compound	symmetry	system	method	remark	result
Pd2PTe3	P-3m1, #164	-	r²SCAN-L	doubtful: it includes the strain energy of another functional's geometry	formation energy per atom -0.16 eV per atom
ZnIrMg	-	(110)-oriented film, thickness ≈ 9 Å, In substituted for the outermost Mg	DFT (PBEsol)	-	mean nearest-neighbour distance 2.573 angstrom; height difference Δz between the highest and lowest atoms 7.176 angstrom; distance from a substituted site to the nearest host atom in the film 2.768 angstrom